Q: What does PET-OMat-S (machine-learned potential) give for SnSiS4 (I-4, No. 82) (remark: without LO-TO splitting)?
A: The highest Γ-point phonon frequency is 510 cm^-1.